Calculated properties

Q: What does GGA-PBE give for VNbCSi (#160) (-1.5% biaxial (0001) strain at constant perpendicular cell length)?
A: The nearest-neighbor distance averaged over all atoms is 2.208 Å, the minimum first-shell distance around Si is 2.640 Å and the first-shell Si bond distance (max.) is 2.996 Å.

Q: What does GGA-PBEsol give for TiSiO4 (C2221) (on the lattice of GeSiO4)?
A: The nearest-neighbor distance averaged over all atoms is 1.659 Å and the average Ti-site bond length (4 nearest neighbors) is 1.804 Å.

Q: What does GGA-PBE give for a two-dimensional (2D) nanosheet of CoCl2 (uniaxial strain εyy = +0.5%, y in-plane and ⊥ shortest lattice vector)?
A: The nearest-neighbor distance averaged over all atoms is 2.440 Å, the thickness between the outermost atoms is 2.649 Å, the minimum first-shell distance around Cl is 2.440 Å, the first-shell Cl bond distance (max.) is 2.449 Å and the in-plane transverse strain is -0.139 %.

Q: What does r²SCAN give for rhombohedral BiAlO3 (-2.25% biaxial (0001) strain at constant perpendicular cell length)?
A: The nearest-neighbor distance averaged over all atoms is 1.947 Å, the minimum first-shell distance around Bi is 2.326 Å and the first-shell Bi bond distance (max.) is 2.467 Å.

Task: estimate the GGA-PBEsol result for AlGaPAs (#26) (applied [001]–[010] shear of +3.6%).
Answer: nearest-neighbor distance averaged over all atoms 2.385 Å, minimum first-shell distance around As 2.433 Å and first-shell As bond distance (max.) 2.455 Å

Q: What does GGA-PBEsol give for CdAuAlO4 (#160) (with the lattice vectors of ZnAuAlO4)?
A: The nearest-neighbor distance averaged over all atoms is 1.942 Å and the average Cd-site bond length (4 nearest neighbors) is 2.097 Å.

Task: estimate the PBE+D3(BJ) result for WMoS3Te (#156) (+1.6% biaxial (0001) strain at constant perpendicular cell length).
Answer: nearest-neighbor distance averaged over all atoms 2.474 Å, minimum first-shell distance around S 2.412 Å and first-shell S bond distance (max.) 2.437 Å

Task: estimate the GGA-PBE result for a two-dimensional (2D) nanosheet of InSe (in-plane εxx = εyy = -0.75%).
Answer: nearest-neighbor distance averaged over all atoms 2.676 Å, thickness between the outermost atoms 5.408 Å, minimum first-shell distance around In 2.676 Å and first-shell In bond distance (max.) 2.827 Å

Task: estimate the GGA-PBE result for SiO2 (P6322) (+1.5% biaxial strain in the (11-20) plane, other dimensions held).
Answer: nearest-neighbor distance averaged over all atoms 1.626 Å, minimum first-shell distance around Si 1.626 Å and first-shell Si bond distance (max.) 1.629 Å

Task: estimate the GGA-PBEsol result for FeCoB2 (#31) (+1.5% biaxial (010) strain at constant perpendicular cell length).
Answer: nearest-neighbor distance averaged over all atoms 1.970 Å, minimum first-shell distance around Co 2.092 Å and first-shell Co bond distance (max.) 2.130 Å

Task: estimate the PBE+D3(BJ) result for brucite (MgH2O2) (applied [0001]–[1-100] shear of +6.75%).
Answer: nearest-neighbor distance averaged over all atoms 1.195 Å, minimum first-shell distance around Mg 2.090 Å and first-shell Mg bond distance (max.) 2.103 Å

Task: estimate the GGA-PBE result for ordered Sn0.25Ge0.75 (#160) (applied [0001]–[1-100] shear of +4.5%).
Answer: nearest-neighbor distance averaged over all atoms 2.544 Å, minimum first-shell distance around Ge 2.494 Å and first-shell Ge bond distance (max.) 2.693 Å

Task: estimate the r²SCAN result for CdZn2HgSe2Te2 (#35) (applied [010]–[100] shear of +4.5%).
Answer: nearest-neighbor distance averaged over all atoms 2.584 Å, minimum first-shell distance around Cd 2.658 Å and first-shell Cd bond distance (max.) 2.811 Å

Q: What does r²SCAN give for TiGeSiO6 (P2) (-3.6% uniaxial strain along [001], other dimensions held)?
A: The nearest-neighbor distance averaged over all atoms is 1.663 Å, the minimum first-shell distance around O is 1.602 Å and the first-shell O bond distance (max.) is 1.795 Å.

Task: estimate the GGA-PBEsol result for HgZn4S3Se2 (#8) (+2% biaxial (0001) strain at constant perpendicular cell length).
Answer: nearest-neighbor distance averaged over all atoms 2.399 Å, minimum first-shell distance around Zn 2.332 Å and first-shell Zn bond distance (max.) 2.462 Å

Q: What does r²SCAN give for B19 MoIr (Pmma) (+2% uniaxial strain along [010], other dimensions held)?
A: The nearest-neighbor distance averaged over all atoms is 2.729 Å, the minimum first-shell distance around Mo is 2.729 Å and the first-shell Mo bond distance (max.) is 2.817 Å.

Q: What does GGA-PBEsol give for MnFeSi4 (#97) (with the lattice vectors of MnFeGe4)?
A: The nearest-neighbor distance averaged over all atoms is 2.499 Å and the average Si-site bond length (15 nearest neighbors) is 2.876 Å.

Q: What does GGA-PBE give for a two-dimensional (2D) nanosheet of TaSnS4 (in-plane εxx = εyy = +2.4%)?
A: The nearest-neighbor distance averaged over all atoms is 2.510 Å, the thickness between the outermost atoms is 2.801 Å, the minimum first-shell distance around Sn is 2.648 Å and the first-shell Sn bond distance (max.) is 2.704 Å.

Task: estimate the GGA-PBE result for ordered Hf0.25Zr0.75O2 (#121) (-3.6% biaxial (001) strain at constant perpendicular cell length).
Answer: nearest-neighbor distance averaged over all atoms 2.038 Å, minimum first-shell distance around Hf 2.030 Å and first-shell Hf bond distance (max.) 2.030 Å

Task: estimate the PBE+D3(BJ) result for TaMoS4 (#187) (applied [1-100]–[11-20] shear of +2.25%).
Answer: nearest-neighbor distance averaged over all atoms 2.424 Å, minimum first-shell distance around Mo 2.406 Å and first-shell Mo bond distance (max.) 2.424 Å

Q: What does GGA-PBE give for TiVCSn (#156) (with the lattice vectors of GaVCSn)?
A: The nearest-neighbor distance averaged over all atoms is 2.111 Å and the average Ti-site bond length (3 nearest neighbors) is 1.986 Å.

Q: What does rev-vdW-DF2 give for SiPI (#156) (with the lattice vectors of SiAsI)?
A: The nearest-neighbor distance averaged over all atoms is 2.596 Å and the average P-site bond length (3 nearest neighbors) is 2.383 Å.

Task: estimate the GGA-PBE result for ordered In0.5Ga0.5As (#156) (with the lattice vectors of InGaP2).
Answer: nearest-neighbor distance averaged over all atoms 2.457 Å and average As-site bond length (4 nearest neighbors) 2.487 Å

Q: What does r2SCAN+D3(BJ) give for ordered TiS1.75Se0.25 (#156) (with the lattice vectors of Sn4S7Se)?
A: The nearest-neighbor distance averaged over all atoms is 2.495 Å and the average Ti-site bond length (6 nearest neighbors) is 2.501 Å.

Q: What does GGA-PBEsol give for ordered Cd0.75Zn0.25S (#215) (applied [001]–[110] shear of +3%)?
A: The nearest-neighbor distance averaged over all atoms is 2.404 Å, the minimum first-shell distance around S is 2.332 Å and the first-shell S bond distance (max.) is 2.522 Å.

Task: estimate the GGA-PBEsol result for NiPdGeSi (#6) (+2% biaxial (100) strain at constant perpendicular cell length).
Answer: nearest-neighbor distance averaged over all atoms 2.396 Å, minimum first-shell distance around Ni 2.409 Å and first-shell Ni bond distance (max.) 2.901 Å

Q: What does GGA-PBEsol give for tetragonal Mn3Ga (under uniaxial strain of +3% in the [100] direction, other dimensions fixed)?
A: The nearest-neighbor distance averaged over all atoms is 2.542 Å, the minimum first-shell distance around Mn is 2.537 Å and the first-shell Mn bond distance (max.) is 2.675 Å.

Task: estimate the GGA-PBEsol result for a sheet of VSnSe3S (+0.8% biaxial strain in its plane).
Answer: nearest-neighbor distance averaged over all atoms 2.451 Å, thickness between the outermost atoms 3.065 Å, minimum first-shell distance around S 2.263 Å and first-shell S bond distance (max.) 2.263 Å

Task: estimate the GGA-PBEsol result for Hf2SnGeO8 (#65) (+1% biaxial (001) strain at constant perpendicular cell length).
Answer: nearest-neighbor distance averaged over all atoms 1.992 Å, minimum first-shell distance around Sn 2.057 Å and first-shell Sn bond distance (max.) 2.105 Å

Q: What does GGA-PBE give for MoCoNiCu (#119) (applied [110]–[001] shear of +0.75%)?
A: The nearest-neighbor distance averaged over all atoms is 2.538 Å, the minimum first-shell distance around Cu is 2.538 Å and the first-shell Cu bond distance (max.) is 2.608 Å.

Task: estimate the DFT-LDA result for V4Co7Ge6 (Im-3m) (on the lattice of Ti4Co7Ge6).
Answer: nearest-neighbor distance averaged over all atoms 2.409 Å and average V-site bond length (12 nearest neighbors) 2.667 Å

Q: What does GGA-PBEsol give for a two-dimensional (2D) nanosheet of TiSSe?
A: The nearest-neighbor distance averaged over all atoms is 2.461 Å, the thickness between the outermost atoms is 3.113 Å, the cell parameter a is 3.360 Å and the average Ti-site bond length (6 nearest neighbors) is 2.490 Å.